First-principles data

Compound  Symmetry  System  Method  Remark  Result
Ru  Fm-3m  Ca_Ru at the (111) intrinsic stacking fault, with respect to the same site in the bulk  RPBE on rescaled r²SCAN geometries (VASP)  not checked against measurements; the reference site may not be converged  segregation energy in a hexagonally stacked layer 1.1 Å from the fault centre 0.822 eV; site energy at 3.2 Å from the fault center (cubic stacking) 0.174 eV; site energy at 5.4 Å from the fault center (cubic stacking) -0.121 eV
Si  Fd-3m  Sn_Si at the (111) CTB, q = 0, with respect to the same defect in the bulk  HSE06 on r²SCAN geometries (VASP)  not checked against measurements  segregation energy in a hexagonally stacked layer 1.2 Å from the fault centre -0.050 eV; site energy at 2.0 Å from the fault center (cubic stacking) -0.014 eV
Au  Fm-3m  Sc on Au's site at the intrinsic stacking fault on (111), relative to its site in the bulk  RPBE on rescaled r²SCAN geometries (VASP)  not checked against measurements  segregation energy in a hexagonally stacked layer 1.2 Å from the fault centre 0.015 eV; site energy at 3.6 Å from the fault center (cubic stacking) -0.006 eV
Al  Fm-3m  Re_Al at the (111) intrinsic stacking fault, with respect to the same site in the bulk  r²SCAN (VASP)  not checked against measurements; the reference site may not be converged  segregation energy in a hexagonally stacked layer 1.2 Å from the fault centre 0.040 eV; site energy at 3.5 Å from the fault center (cubic stacking) 0.116 eV; site energy at 5.8 Å from the fault center (cubic stacking) -0.090 eV; site energy at 10.4 Å from the fault center (cubic stacking) -0.071 eV